Calculated properties

| crystal | system | theory | remark | result |
|---|---|---|---|---|
| amorphous multicomponent oxide with In, Ga and Zn cations in a mole ratio of 4:2:3 | In atom (bonded to 4 O and 1 H; to 6 O without the defect; 2.16 Å from the defect) at an O vacancy holding two H (charge +2; as one H on metal and a hydroxyl; the missing O was bonded to 4 In; nearest metals In at 2.1 Å, In at 2.3 Å, In at 2.6 Å, In at 2.6 Å and In at 3.3 Å) | DFT (r2SCAN) | such values missed their lab check, which had only other elements; a learned potential made the glass | ¹¹⁵In nuclear quadrupole coupling constant (C_Q) 355 MHz; asymmetry parameter η of the electric field gradient tensor 0.37 |
| underdense amorphous InGaZnO$_4$ of density 5.53 g/cm³ | In atom (with a share of the trapped electrons; neighbours O at 2.12, 2.20 and 2.20 Å; nearest metal In at 2.88 Å; 5.23 Å from the defect) at interstitial H (charge -1; as a hydroxyl; nearest metals In at 2.5 Å, Ga at 2.5 Å, Ga at 2.6 Å, Zn at 2.6 Å and In at 3.1 Å) | DFT (r2SCAN) | such values missed their lab check, which had only other elements; a learned potential made the glass; metals trap two of the electrons, and in HSE06 such forms are almost never as stable as charge +1; includes a lasting rearrangement of the glass | ¹¹⁵In nuclear quadrupole coupling constant (C_Q) 403 MHz; asymmetry parameter η of the electric field gradient tensor 0.63 |
| amorphous multicomponent oxide with In, Ga and Zn cations in a mole ratio of 2:1:2 | In atom (bonded to 5 O at 2.03 to 2.28 Å), melt-quench model no. 4, without defects | HSE06 on r²SCAN geometries | such values missed their lab check, which had only other elements; a learned potential made the glass | ¹¹⁵In nuclear quadrupole coupling constant (C_Q) -392 MHz |
| amorphous multicomponent oxide with In, Ga and Zn cations in a mole ratio of 3:2:1 | In atom (bonded to 5 O; 2.59 Å from the defect) at interstitial H (charge +1; as a hydroxyl; nearest metals In at 2.4 Å, In at 2.6 Å, Ga at 2.6 Å, Ga at 2.6 Å and Zn at 2.7 Å) | LAK on r²SCAN geometries | such values missed their lab check, which had only other elements; a learned potential made the glass | ¹¹⁵In nuclear quadrupole coupling constant (C_Q) -211 MHz |
| a-InZnO (In:Zn = 1:1) | In atom (with a share of the trapped electrons; neighbours O at 2.21, 2.22, 2.24, 2.40 and 2.46 Å; nearest metal Zn at 3.02 Å; 2.93 Å from the defect) at interstitial H (charge -1; as a hydroxyl; nearest metals In at 2.6 Å, Zn at 2.6 Å, In at 2.6 Å, Zn at 2.7 Å and In at 2.9 Å) | HSE06 on r²SCAN geometries | such values missed their lab check, which had only other elements; a learned potential made the glass; it may ionize in a larger cell; metals trap two of the electrons, and in HSE06 such forms are almost never as stable as charge +1 | ¹¹⁵In nuclear quadrupole coupling constant (C_Q) 202 MHz; asymmetry parameter η of the electric field gradient tensor 0.30 |
| amorphous In-Ga-Zn oxide (In:Ga:Zn = 2:1:1) | In atom (bonded to 6 O at 2.06 to 2.21 Å), defect-free, quenched sample 4 | r²SCAN with semicore states | such values missed their lab check, which had only other elements; a learned potential made the glass | ¹¹⁵In nuclear quadrupole coupling constant (C_Q) -156 MHz |
| amorphous multicomponent oxide with In, Ga and Zn cations in a mole ratio of 5:1:3 | In atom (bonded to 6 O at 2.11 to 2.40 Å) (the higher in coupling of 2 such), melt-quench model no. 1, without defects | r²SCAN with semicore states | such values missed their lab check, which had only other elements; a learned potential made the glass | ¹¹⁵In nuclear quadrupole coupling constant (C_Q) 116 MHz |
| a-InGaO (In:Ga = 3:1) | In atom (bonded to 6 O; 3.02 Å from the defect) at interstitial H (charge -1; as H on metal; nearest metals Ga at 1.5 Å, Ga at 3.0 Å, In at 3.0 Å, Ga at 3.1 Å and Ga at 3.2 Å) | HSE06 on r²SCAN geometries | such values missed their lab check, which had only other elements; a learned potential made the glass; usually not the lowest form at this charge | ¹¹⁵In nuclear quadrupole coupling constant (C_Q) -224 MHz |
| amorphous multicomponent oxide with In, Ga and Zn cations in a mole ratio of 5:1:6 | In atom (bonded to 6 O at 2.08 to 2.46 Å), melt-quench model no. 4, without defects | LAK on r²SCAN geometries | such values missed their lab check, which had only other elements; a learned potential made the glass | ¹¹⁵In nuclear quadrupole coupling constant (C_Q) -162 MHz |
| amorphous multicomponent oxide with In, Ga and Zn cations in a mole ratio of 4:1:1 | In atom (bonded to 4 O and 1 H; to 5 O without the defect; 2.16 Å from the defect) at an O vacancy holding two H (charge +2; as one H on metal and a hydroxyl; the missing O was bonded to 4 In; nearest metals In at 2.1 Å, In at 2.2 Å, In at 2.3 Å, In at 2.7 Å and In at 3.6 Å) | LAK on r²SCAN geometries | such values missed their lab check, which had only other elements; a learned potential made the glass; includes a lasting rearrangement of the glass | ¹¹⁵In nuclear quadrupole coupling constant (C_Q) 252 MHz |
| amorphous multicomponent oxide with In, Ga and Zn cations in a mole ratio of 1:1:2 | In atom (with a share of the trapped electrons; neighbours O at 2.14, 2.20, 2.31 and 2.34 Å; nearest metal Zn at 2.75 Å; 1.69 Å from the defect) at an O vacancy holding one H (charge -1; as H on metal; the missing O was bonded to 2 In and 2 Zn; nearest metals In at 1.7 Å, Zn at 1.9 Å, Zn at 2.0 Å, Zn at 2.6 Å and Zn at 3.3 Å) | HSE06 on r²SCAN geometries | such values missed their lab check, which had only other elements; a learned potential made the glass; it may ionize in a larger cell; metals trap two of the electrons, and in HSE06 such forms are almost never as stable as charge +1; includes a lasting rearrangement of the glass; the sign means little, as η is near 1 | ¹¹⁵In nuclear quadrupole coupling constant (C_Q) -164 MHz; asymmetry parameter η of the electric field gradient tensor 0.94 |
| a-InGaO (In:Ga = 1:5) | In atom (bonded to 5 O; 3.53 Å from the defect) at an O vacancy (charge +2; the missing O was bonded to 4 Ga; nearest metals Ga at 2.2 Å, Ga at 2.2 Å, Ga at 2.5 Å, Ga at 2.7 Å and Ga at 3.5 Å) | LAK on r²SCAN geometries | such values missed their lab check, which had only other elements; a learned potential made the glass | ¹¹⁵In nuclear quadrupole coupling constant (C_Q) 279 MHz |
| amorphous multicomponent oxide with In, Ga and Zn cations in a mole ratio of 1:2:1 | In atom (with a share of the trapped electrons; neighbours O at 2.12, 2.12, 2.17 and 2.31 Å; nearest metal Ga at 2.56 Å; 1.72 Å from the defect) at an O vacancy (charge 0; the missing O was bonded to 1 In, 2 Ga and 1 Zn; nearest metals Ga at 1.6 Å, In at 1.7 Å, Ga at 2.1 Å, Zn at 2.5 Å and Zn at 3.6 Å) | LAK on r²SCAN geometries | such values missed their lab check, which had only other elements; a learned potential made the glass | ¹¹⁵In nuclear quadrupole coupling constant (C_Q) -225 MHz; asymmetry parameter η of the electric field gradient tensor 0.78 |
| a-InGaO (In:Ga = 1:1) | In atom (bonded to 6 O at 2.07 to 2.51 Å), melt-quench model no. 2, without defects | HSE06 on r²SCAN geometries | such values missed their lab check, which had only other elements; a learned potential made the glass | ¹¹⁵In nuclear quadrupole coupling constant (C_Q) 276 MHz |
| amorphous multicomponent oxide with In, Ga and Zn cations in a mole ratio of 10:1:1 | In atom (bonded to 5 O; to 4 O without the defect; 3.20 Å from the defect) at an O vacancy (charge +2; the missing O was bonded to 3 In; nearest metals In at 2.3 Å, In at 2.5 Å, In at 3.0 Å, In at 3.2 Å and In at 3.5 Å) | LAK on r²SCAN geometries | such values missed their lab check, which had only other elements; a learned potential made the glass | ¹¹⁵In nuclear quadrupole coupling constant (C_Q) 242 MHz |
| amorphous multicomponent oxide with In, Ga and Zn cations in a mole ratio of 2:2:1 | In atom (bonded to 5 O; to 6 O without the defect; 3.18 Å from the defect) at interstitial H (charge -1; as H on metal; nearest metals Ga at 1.7 Å, Zn at 1.7 Å, In at 3.0 Å, Ga at 3.0 Å and In at 3.2 Å) | LAK on r²SCAN geometries | such values missed their lab check, which had only other elements; a learned potential made the glass; usually not the lowest form at this charge; includes a lasting rearrangement of the glass | ¹¹⁵In nuclear quadrupole coupling constant (C_Q) -195 MHz |
| amorphous In$_2$O$_3$ | In atom (bonded to 6 O at 2.08 to 2.28 Å), melt-quench model no. 2, without defects | LAK on r²SCAN geometries | such values missed their lab check, which had only other elements; a learned potential made the glass | ¹¹⁵In nuclear quadrupole coupling constant (C_Q) 193 MHz |
| amorphous multicomponent oxide with In, Ga and Zn cations in a mole ratio of 3:1:1 | In atom (neighbours O at 2.03, 2.04, 2.08 and 2.12 Å; nearest metal In at 3.22 Å; 2.35 Å from the defect) at an O vacancy (charge +2; the missing O was bonded to 4 In; nearest metals In at 2.4 Å, Ga at 2.4 Å, In at 2.6 Å, In at 2.7 Å and In at 2.7 Å) | HSE06 on r²SCAN geometries | such values missed their lab check, which had only other elements; a learned potential made the glass; the structure isn't a minimum in HSE06; the sign means little, as η is near 1 | ¹¹⁵In nuclear quadrupole coupling constant (C_Q) 287 MHz; asymmetry parameter η of the electric field gradient tensor 0.98 |
| amorphous In-Zn oxide (In:Zn = 1:3) | In atom (bonded to 6 O; 3.95 Å from the defect) at an O vacancy holding two H (charge +2; as one H on metal and a hydroxyl; the missing O was bonded to 1 In and 3 Zn; nearest metals Zn at 2.0 Å, Zn at 2.3 Å, Zn at 2.4 Å, In at 2.4 Å and Zn at 3.2 Å) | LAK on r²SCAN geometries | such values missed their lab check, which had only other elements; a learned potential made the glass | ¹¹⁵In nuclear quadrupole coupling constant (C_Q) -125 MHz |